Relaxed structures from a DFT study of these cases:
- the reaction Mn* + dmpe(g) → Mn(dmpe)* (dmpe = 1,2-bis(dimethylphosphino)ethane) at a top Mn atom (originally bonded to 5 Cl) on MnCl2(10-14)
- the reaction Mn(dmpe)* + 2 Cl* → Mn vacancy + MnCl2(dmpe)(g) (dmpe = 1,2-bis(dimethylphosphino)ethane) at a top Mn atom (originally bonded to 5 Cl) on MnCl2(10-14)
- the reaction Mn* + 2 Cl* → Mn vacancy + MnCl2(g) at a top Mn atom (originally bonded to 5 Cl) on MnCl2(10-14)
- the reaction Mn* + 2 Cl* + dmpe(g) → Mn vacancy + MnCl2(dmpe)(g) (dmpe = 1,2-bis(dimethylphosphino)ethane) at a top Mn atom (originally bonded to 5 Cl) on MnCl2(10-14)
- the etch reaction MnCl2(s) + dmpe(g) → MnCl2(dmpe)(g) (dmpe = 1,2-bis(dimethylphosphino)ethane) of bulk MnCl2 (R-3m)
- a top Mn atom (originally bonded to 5 Cl) carrying 1 dmpe (dmpe = 1,2-bis(dimethylphosphino)ethane) on MnCl2(10-14)

They can include metastable forms and reference structures, such as a clean host or a free molecule. Learned potentials proposed many of the starting structures, and made any amorphous part.

A slab (C6Cl48H16Mn24P2, net moment 120 μB), relaxed in r2SCAN+rVV10 with the first 18 atoms held:
96
Lattice="13.1473 0 0 5.2802 12.0403 0 0 0 27.5" pbc="T T F"
Cl 13.055 0.14 6
Cl 2.979 2.147 6
Cl 6.051 4.154 6
Cl 9.121 6.161 6
Cl 12.193 8.168 6
Cl 15.264 10.174 6
Cl 8.175 0.903 6.336
Cl 11.246 2.909 6.336
Cl 14.317 4.916 6.336
Cl 4.241 6.923 6.336
Cl 7.312 8.93 6.336
Cl 10.383 10.937 6.336
Mn 10.707 0.38 6.488
Mn 13.779 2.386 6.488
Mn 3.703 4.393 6.488
Mn 6.774 6.4 6.488
Mn 9.845 8.407 6.488
Mn 12.916 10.414 6.488
Mn 8.034 1.125 8.833
Mn 11.098 3.127 8.834
Mn 14.161 5.154 8.828
Mn 4.087 7.172 8.839
Mn 7.149 9.178 8.836
Mn 10.229 11.168 8.832
Cl 10.534 0.643 8.931
Cl 5.558 1.574 8.874
Cl 13.596 2.66 8.924
Cl 8.618 3.575 8.882
Cl 3.518 4.683 8.921
Cl 11.675 5.579 8.872
Cl 6.587 6.688 8.922
Cl 14.753 7.607 8.886
Cl 9.658 8.688 8.92
Cl 4.669 9.621 8.905
Cl 12.742 10.688 8.928
Cl 7.751 11.621 8.885
Cl 3.015 2.169 11.333
Cl 12.156 8.148 11.346
Cl 7.967 1.226 11.396
Mn 5.502 1.659 11.428
Cl 11.028 3.23 11.398
Mn 8.56 3.662 11.435
Cl 6.057 4.165 11.384
Cl 14.09 5.236 11.375
Mn 11.618 5.665 11.427
Cl 9.101 6.155 11.375
Cl 4.023 7.252 11.395
Mn 14.693 7.701 11.44
Cl 7.111 9.262 11.383
Cl 10.172 11.268 11.388
Cl 13.077 0.152 11.505
Mn 4.609 9.735 11.467
Mn 7.67 11.713 11.45
Cl 15.261 10.139 11.569
Mn 2.836 2.424 13.751
Mn 5.903 4.392 13.817
Mn 8.938 6.405 13.804
Mn 11.984 8.403 13.769
Cl 5.38 1.893 13.941
Cl 11.435 5.866 13.948
Cl 14.439 7.707 13.925
Cl 4.649 9.821 13.941
Cl 7.696 11.967 13.944
Cl 8.42 3.878 13.957
Mn 12.906 0.352 14.062
Mn 15.173 10.311 14.135
Cl 10.477 0.626 14.223
Cl 13.652 2.721 14.216
Cl 3.573 4.637 14.419
Cl 6.608 6.626 14.424
Cl 9.65 8.641 14.366
Cl 12.726 10.594 14.369
H 16.053 7.174 16.196
H 4.402 8.087 16.237
P 13.08 0.283 16.648
P 15.605 9.511 16.561
C 16.577 7.976 16.716
H 2.019 1.479 16.809
H 13.53 8.316 16.811
H 12.582 2.6 17.004
H 7.551 11.78 16.978
H 11.114 1.636 17.07
C 1.626 0.57 17.267
H 5.267 10.017 17.337
C 12.156 1.672 17.387
C 14.044 9.075 17.401
H 13.398 9.951 17.46
C 17.87 10.892 17.706
H 3.561 7.704 17.766
C 16.372 10.598 17.842
H 15.788 11.522 17.88
H 1.636 0.685 18.353
H 14.23 8.682 18.403
H 12.219 1.66 18.477
H 5.125 11.109 18.701
H 16.205 10.087 18.797

A slab (C6Cl48H16Mn24P2, net moment 120 μB), relaxed in r2SCAN+rVV10 with the first 18 atoms held:
96
Lattice="13.1473 0 0 5.2802 12.0403 0 0 0 27.5" pbc="T T F"
Cl 13.055 0.14 6
Cl 2.979 2.147 6
Cl 6.051 4.154 6
Cl 9.121 6.161 6
Cl 12.193 8.168 6
Cl 15.264 10.174 6
Cl 8.175 0.903 6.336
Cl 11.246 2.909 6.336
Cl 14.317 4.916 6.336
Cl 4.241 6.923 6.336
Cl 7.312 8.93 6.336
Cl 10.383 10.937 6.336
Mn 10.707 0.38 6.488
Mn 13.779 2.386 6.488
Mn 3.703 4.393 6.488
Mn 6.774 6.4 6.488
Mn 9.845 8.407 6.488
Mn 12.916 10.414 6.488
Mn 8.037 1.122 8.831
Mn 11.095 3.132 8.831
Mn 14.155 5.163 8.82
Mn 4.088 7.178 8.839
Mn 7.148 9.182 8.84
Mn 10.225 11.162 8.835
Cl 10.535 0.644 8.931
Cl 5.56 1.566 8.868
Cl 13.594 2.665 8.922
Cl 8.614 3.575 8.874
Cl 3.516 4.691 8.92
Cl 11.668 5.585 8.866
Cl 6.586 6.692 8.922
Cl 14.754 7.619 8.877
Cl 9.657 8.686 8.92
Cl 4.669 9.624 8.914
Cl 12.74 10.685 8.929
Cl 7.753 11.618 8.897
Cl 3.031 2.152 11.305
Cl 7.972 1.222 11.392
Mn 5.51 1.652 11.419
Cl 11.023 3.233 11.389
Mn 8.559 3.66 11.426
Cl 6.059 4.164 11.377
Cl 14.088 5.248 11.354
Mn 11.618 5.67 11.421
Cl 9.099 6.153 11.366
Cl 4.023 7.262 11.4
Mn 14.687 7.713 11.424
Cl 12.147 8.158 11.359
Cl 7.114 9.261 11.394
Cl 10.174 11.26 11.402
Cl 13.084 0.148 11.486
Mn 4.608 9.739 11.482
Mn 7.677 11.705 11.479
Cl 15.26 10.141 11.607
Mn 2.839 2.438 13.719
Mn 5.911 4.377 13.812
Mn 8.931 6.408 13.793
Mn 11.986 8.383 13.79
Cl 5.39 1.883 13.925
Cl 11.427 5.855 13.949
Cl 14.442 7.675 13.9
Mn 12.884 0.431 14.037
Cl 13.634 2.796 13.957
Cl 8.425 3.876 13.952
Cl 4.686 9.869 13.961
Cl 7.667 12.012 13.992
Cl 10.437 0.59 14.216
Mn 15.187 10.246 14.196
Cl 9.643 8.64 14.347
Cl 3.583 4.623 14.435
Cl 6.599 6.619 14.41
Cl 12.754 10.52 14.538
H 4.079 7.527 15.896
H 15.614 6.961 16.32
P 12.887 0.701 16.622
H 11.411 2.603 16.603
C 16.409 7.645 16.61
P 15.812 9.364 16.566
H 13.095 3.107 16.724
H 4.938 9.991 16.859
H 2.054 1.15 17.116
C 12.365 2.384 17.086
H 10.701 0.001 17.224
H 13.622 8.812 17.405
C 17.184 10.221 17.436
H 6.949 11.5 17.411
C 1.303 0.479 17.538
H 3.617 7.391 17.612
C 16.968 11.735 17.584
C 14.468 9.376 17.801
H 14.128 10.398 17.972
H 12.258 2.472 18.17
H 17.311 9.747 18.414
H 11.751 -0.001 18.633
H 1.183 0.699 18.601
H 14.79 8.932 18.745

A molecule (C6Cl2H16MnP2, net moment 5 μB), relaxed in r2SCAN+rVV10:
27
C6Cl2H16MnP2
Mn 1.511 -0.144 1.625
Cl 2.705 1.584 2.407
Cl 1.285 -2.383 1.981
P 1.414 -0.341 -0.911
C 1.842 1.012 -2.06
C 2.142 -1.815 -1.689
C -0.391 -0.582 -1.201
C -1.228 0.479 -0.481
P -0.961 0.438 1.346
C -1.767 1.974 1.902
C -2.1 -0.872 1.897
H 2.92 1.171 -2.031
H 1.539 0.784 -3.084
H 1.367 1.938 -1.737
H 1.774 -1.958 -2.707
H 1.897 -2.683 -1.076
H 3.227 -1.711 -1.712
H -0.629 -1.581 -0.823
H -0.599 -0.582 -2.276
H -2.293 0.354 -0.701
H -0.948 1.481 -0.821
H -1.798 1.985 2.992
H -1.178 2.831 1.576
H -2.784 2.06 1.514
H -3.119 -0.694 1.548
H -1.737 -1.834 1.536
H -2.091 -0.914 2.987
